Calculated properties

formula  space group  method  MCA constant K from self-consistent r2SCAN calculations [MJ/m³]  magnetocrystalline anisotropy energy (MAE) per magnetic atom from self-consistent r²SCAN calculations [meV]
Ni2Rh  I4/mmm  r2SCAN with spin-orbit coupling, self-consistent  2.57  0.190
TaFe  R-3m  r2SCAN with spin-orbit coupling, self-consistent  -1.82  -0.331
MgMnO3  R-3  r2SCAN with spin-orbit coupling, self-consistent  0.17  0.052
Co2B  I4/mcm  r2SCAN with spin-orbit coupling, self-consistent  -2.07  -0.166